Calculated properties

Within transition-state theory on r2SCAN+rVV10, tricarbonyl(trimethylenemethane)ruthenium adsorbed on a full inhibitor layer of trimethoxy(propyl)silane (bound by Si(nPr)(OMe)3 + H* → SiC5H13O2* + CH4O; 2.3 per nm²), less one molecule per cell, on hydroxylated (-111) surface of monoclinic ZrO2, with 4.5 bridging OH groups per nm² (1.33 nm² surface unit cell) (remark: not checked against measurements; with estimated vibrations) is found to have an Arrhenius activation energy Ea,des for desorption of the intact molecule, T = 250 °C of 1.06 eV, a log10 of the desorption prefactor of the molecularly adsorbed species in s⁻¹ at 250 °C of 16.8, a common logarithm of k_des in s⁻¹ for the molecularly adsorbed species leaving intact at 150 °C of 4.2, a common logarithm of k_des in s⁻¹ for the molecularly adsorbed species leaving intact at 250 °C of 6.6 and a common logarithm of k_des in s⁻¹ for the molecularly adsorbed species leaving intact at 350 °C of 8.2.
Within transition-state theory on rev-vdW-DF2//r2SCAN+rVV10, MoCl5 adsorbed on a full inhibitor layer of butanal (bound by butanal → C4H7O* + ½ H2; 5.6 per nm²), less one molecule per cell, on bare TiN(100) (1.78 nm² cell) (remark: not checked against measurements; its electronic state is in doubt; the adsorbed precursor is ionized, so this holds only at about one per cell; with estimated vibrations) is found to have an Arrhenius activation energy Ea,des for desorption of the intact molecule, T = 400 °C of 1.19 eV, a common logarithm of k_des in s⁻¹ for the molecularly adsorbed species leaving intact at 250 °C of 5.4, a common logarithm of k_des in s⁻¹ for the molecularly adsorbed species leaving intact at 400 °C of 7.9 and a common logarithm of k_des in s⁻¹ for the molecularly adsorbed species leaving intact at 550 °C of 9.5.
Tetrakis(tert-butoxo)hafnium adsorbed on a full inhibitor layer of bis(dimethylamino)dimethylsilane (bound by SiMe2(NMe2)2 + H* → SiC4H12N* + C2H7N; 2.1 per nm²) on amorphous SiO2 with 4.1 OH per 100 Å² of surface (1.45 nm² surface unit cell) was studied in transition-state theory on HSE06-D3(BJ)//r2SCAN+rVV10 (remark: not checked against measurements; crowded by its periodic images; one patch of a glass that a learned potential made; the slab has a lower form; with estimated vibrations), where its Arrhenius activation energy Ea,des for desorption of the intact molecule, T = 250 °C equals 0.88 eV, its common logarithm of k_des in s⁻¹ for the molecularly adsorbed species leaving intact at 150 °C equals 10.3 and its common logarithm of k_des in s⁻¹ for the molecularly adsorbed species leaving intact at 250 °C equals 12.3.
Within transition-state theory on optB88-vdW//r2SCAN+rVV10, (2,4-dimethylpentadienyl)(ethylcyclopentadienyl)ruthenium adsorbed on a full inhibitor layer of butanal (bound by butanal → C4H8O*; 0.9 per nm²) on a-Si3N4 with 4.3 NH2/nm² and 4.3 NH/nm² (1.16 nm² surface unit cell) (remark: not checked against measurements; crowded by its periodic images; one patch of a glass that a learned potential made; the slab has a lower form; with estimated vibrations) is found to have an Arrhenius activation energy Ea,des for desorption of the intact molecule, T = 250 °C of 1.17 eV, a common logarithm of k_des in s⁻¹ for the molecularly adsorbed species leaving intact at 150 °C of 4.9, a common logarithm of k_des in s⁻¹ for the molecularly adsorbed species leaving intact at 250 °C of 7.6 and a common logarithm of k_des in s⁻¹ for the molecularly adsorbed species leaving intact at 350 °C of 9.4.
AlCl3 adsorbed on a full inhibitor layer of aniline (bound by aniline → C6H6N* + ½ H2; 2.0 per nm²) on clean (110) facet of W (1.48 nm² surface unit cell) was studied in transition-state theory on r2SCAN+rVV10 (remark: not checked against measurements; with estimated vibrations), where its Arrhenius activation energy Ea,des for desorption of the intact molecule, T = 250 °C equals 2.68 eV, its log10 of the desorption prefactor of the molecularly adsorbed species in s⁻¹ at 250 °C equals 16.7, its common logarithm of k_des in s⁻¹ for the molecularly adsorbed species leaving intact at 150 °C equals -15.2, its common logarithm of k_des in s⁻¹ for the molecularly adsorbed species leaving intact at 250 °C equals -9.1 and its common logarithm of k_des in s⁻¹ for the molecularly adsorbed species leaving intact at 350 °C equals -5.0.
Within transition-state theory on HSE06-D3(BJ)//r2SCAN+rVV10, trichloro(cyclopentadienyl)hafnium adsorbed on amorphous MoO3 with an OH density of 4.1 nm⁻², as a model of native Mo oxide (1.46 nm² surface unit cell) (remark: not checked against measurements; one patch of a glass that a learned potential made) is found to have an Arrhenius activation energy Ea,des for desorption of the intact molecule, T = 250 °C of 0.77 eV, a common logarithm of k_des in s⁻¹ for the molecularly adsorbed species leaving intact at 150 °C of 9.0, a common logarithm of k_des in s⁻¹ for the molecularly adsorbed species leaving intact at 250 °C of 10.8, a common logarithm of k_des in s⁻¹ for the molecularly adsorbed species leaving intact at 350 °C of 12.0 and a common logarithm of k_des in s⁻¹ for the molecularly adsorbed species leaving intact at 450 °C of 12.8.
Within transition-state theory on r2SCAN+rVV10, tricarbonyl(2,3-dimethylbutadiene)ruthenium adsorbed on a full inhibitor layer of acetylacetone (enol) (bound by Hacac → C5H7O2* + ½ H2; 2.5 per nm²), less one molecule per cell, on clean (0001) facet of Ru (1.57 nm² surface unit cell) (remark: not checked against measurements; it binds more strongly between the inhibitors; the inhibitors move aside, over an unknown barrier; with estimated vibrations) is found to have an Arrhenius activation energy Ea,des for desorption of the intact molecule, T = 250 °C of 1.00 eV, a log10 of the desorption prefactor of the molecularly adsorbed species in s⁻¹ at 250 °C of 19.8, a common logarithm of k_des in s⁻¹ for the molecularly adsorbed species leaving intact at 150 °C of 7.9, a common logarithm of k_des in s⁻¹ for the molecularly adsorbed species leaving intact at 250 °C of 10.2 and a common logarithm of k_des in s⁻¹ for the molecularly adsorbed species leaving intact at 350 °C of 11.7.
Within transition-state theory on r2SCAN+rVV10, MoCl5 adsorbed on a full inhibitor layer of (dimethylamino)trimethylsilane (bound by SiMe3(NMe2) + H* → SiC3H9* + C2H7N; 2.5 per nm²), less one molecule per cell, on amorphous HfO2 with 6.7 OH per 100 Å² of surface (1.19 nm² surface unit cell) (remark: not checked against measurements; one patch of a glass that a learned potential made; with estimated vibrations) is found to have an Arrhenius activation energy Ea,des for desorption of the intact molecule, T = 400 °C of 2.17 eV, a log10 of the desorption prefactor of the molecularly adsorbed species in s⁻¹ at 400 °C of 19.1, a common logarithm of k_des in s⁻¹ for the molecularly adsorbed species leaving intact at 250 °C of -1.9, a common logarithm of k_des in s⁻¹ for the molecularly adsorbed species leaving intact at 400 °C of 2.8 and a common logarithm of k_des in s⁻¹ for the molecularly adsorbed species leaving intact at 550 °C of 5.7.
Within transition-state theory on optB88-vdW//r2SCAN+rVV10, MoO2Cl2 adsorbed on a full inhibitor layer of 2,2,6,6-tetramethyl-3,5-heptanedione (enol) (bound by Hthd + OH* → C11H19O2* + H2O; 1.8 per nm²), less one molecule per cell, on amorphous Al2O3 with 7.2 OH per 100 Å² of surface (1.11 nm² surface unit cell) (remark: not checked against measurements; one patch of a glass that a learned potential made; the slab has a lower form; with estimated vibrations) is found to have an Arrhenius activation energy Ea,des for desorption of the intact molecule, T = 400 °C of 1.70 eV, a common logarithm of k_des in s⁻¹ for the molecularly adsorbed species leaving intact at 250 °C of 1.3, a common logarithm of k_des in s⁻¹ for the molecularly adsorbed species leaving intact at 400 °C of 4.9 and a common logarithm of k_des in s⁻¹ for the molecularly adsorbed species leaving intact at 550 °C of 7.2.
Within transition-state theory on rev-vdW-DF2//r2SCAN+rVV10, (cyclopentadienyl)tris(dimethylamido)hafnium adsorbed on a full inhibitor layer of pyrrole (bound by pyrrole → C4H4N* + ½ H2; 4.0 per nm²) on clean (111) facet of Cu (1.48 nm² surface unit cell) (remark: not checked against measurements; with estimated vibrations) is found to have an Arrhenius activation energy Ea,des for desorption of the intact molecule, T = 250 °C of 0.71 eV, a common logarithm of k_des in s⁻¹ for the molecularly adsorbed species leaving intact at 150 °C of 10.6 and a common logarithm of k_des in s⁻¹ for the molecularly adsorbed species leaving intact at 250 °C of 12.3.
Within transition-state theory on ωB97M-V//r2SCAN+rVV10, MoO2Cl2 adsorbed on a full inhibitor layer of ethanol (bound by EtOH + OH* → C2H5O* + H2O; 4.7 per nm²), less one molecule per cell, on amorphous Ta2O5 with 4.7 OH per 100 Å² of surface (1.27 nm² surface unit cell) (remark: not checked against measurements; one patch of a glass that a learned potential made; the slab has a lower form; with estimated vibrations) is found to have an Arrhenius activation energy Ea,des for desorption of the intact molecule, T = 400 °C of 1.14 eV, a common logarithm of k_des in s⁻¹ for the molecularly adsorbed species leaving intact at 250 °C of 7.8, a common logarithm of k_des in s⁻¹ for the molecularly adsorbed species leaving intact at 400 °C of 10.3 and a common logarithm of k_des in s⁻¹ for the molecularly adsorbed species leaving intact at 550 °C of 11.8.
Tetrakis(dimethylamido)hafnium adsorbed on a full inhibitor layer of acetylacetone (enol) (bound by Hacac → C5H7O2* + ½ H2; 3.3 per nm²), less one molecule per cell, on clean (110) facet of Mo (1.54 nm² surface unit cell) was studied in transition-state theory on r2SCAN+rVV10 (remark: not checked against measurements; with estimated vibrations), where its Arrhenius activation energy Ea,des for desorption of the intact molecule, T = 250 °C equals 0.72 eV, its log10 of the desorption prefactor of the molecularly adsorbed species in s⁻¹ at 250 °C equals 19.1, its common logarithm of k_des in s⁻¹ for the molecularly adsorbed species leaving intact at 150 °C equals 10.5 and its common logarithm of k_des in s⁻¹ for the molecularly adsorbed species leaving intact at 250 °C equals 12.2.